First-principles data

| crystal | symmetry | functional | remark | energy of mixing from BaAuSn and SrAuSn in the P63/mmc structure [meV/atom] |
|---|---|---|---|---|
| monoclinic ordered Ba0.75Sr0.25AuSn | C2/m | DFT (r2SCAN) | doubtful: it includes the strain energy of another functional's geometry | 4.590 |